First-principles data

Y12Pd6Sn (Im-3) was studied in r²SCAN, where its volume equals 26.1 Å³ per atom. PbPuO4 (Pbcm) was studied in r²SCAN+U, where its volume equals 14.9 Å³ per atom. LaSc2Ga2 (I4/mmm) was studied in r²SCAN, where its volume equals 24.2 Å³ per atom. Within r²SCAN+rVV10, RbTmBr4 (C2/c) is found to have a volume of 43.1 Å³ per atom. Within r²SCAN+rVV10, Tl4ScCl7 (C2/m) is found to have a volume of 29.4 Å³ per atom. Within r²SCAN+rVV10, La3TiSe6 (Cmc2_1) is found to have a volume of 29.5 Å³ per atom. CaZn2Sn2 (C2/m) was studied in r²SCAN, where its volume equals 23.5 Å³ per atom. SrPt3Sb2 (C2/m) was studied in r²SCAN, where its volume equals 21.6 Å³ per atom. Within r²SCAN+U, Cu2CoO4 (Fd-3m) is found to have a volume of 10.1 Å³ per atom. C16H16O7 (Fdd2) was studied in r²SCAN+rVV10, where its volume equals 8.6 Å³ per atom. TlPbGaS3 (Cmcm) was studied in r²SCAN+rVV10, where its volume equals 26.6 Å³ per atom. TiP2 (I4/mcm) was studied in r²SCAN, where its volume equals 15.1 Å³ per atom. Mg2NiCu3 (R-3m) was studied in r²SCAN, where its volume equals 13.7 Å³ per atom. Within r²SCAN+U+rVV10, Tl2CuMnBr5 (Cmc2_1) is found to have a volume of 28.4 Å³ per atom. Within r²SCAN, Nb5Ir4Pt (P4/mmm) is found to have a volume of 15.9 Å³ per atom. Within r²SCAN+rVV10, FrAuBr2Cl (I4/mmm) is found to have a volume of 32.5 Å³ per atom. Within r²SCAN, NiInTiSe3 (P21/m) is found to have a volume of 21.8 Å³ per atom. Within r²SCAN, RbAmO3 (Pm-3m) is found to have a volume of 15.6 Å³ per atom. LiAgTe (F-43m) was studied in r²SCAN, where its volume equals 24.0 Å³ per atom. C15H11ClO (P-1) was studied in r²SCAN+rVV10, where its volume equals 9.8 Å³ per atom. SrPuGeO5 (C2/c) was studied in r²SCAN, where its volume equals 15.3 Å³ per atom. MgCo6As3P (P-6m2) was studied in r²SCAN, where its volume equals 12.3 Å³ per atom. Within r²SCAN, Mg2CdP2 (P3m1) is found to have a volume of 20.0 Å³ per atom. Within r²SCAN, Sc4AuGa12 (Im-3m) is found to have a volume of 17.3 Å³ per atom. Within r²SCAN+rVV10, SrEu2SbBr3 (P4/mmm) is found to have a volume of 35.9 Å³ per atom. Ti3CoAl3Si2 (P-62m) was studied in r²SCAN, where its volume equals 14.6 Å³ per atom. Within r²SCAN, CrNiB (C2/m) is found to have a volume of 9.3 Å³ per atom. Cs3Ce2US6 (C2/m) was studied in r²SCAN+rVV10, where its volume equals 31.2 Å³ per atom. VPd12Bi3 (P4/mmm) was studied in r²SCAN, where its volume equals 16.6 Å³ per atom. Within r²SCAN+rVV10, Ca3La3YS8 (R-3m) is found to have a volume of 25.3 Å³ per atom. Cu6Zn6In (Immm) was studied in r²SCAN, where its volume equals 13.6 Å³ per atom. Pd5Sb2Se2 (C2/m) was studied in r²SCAN, where its volume equals 20.0 Å³ per atom.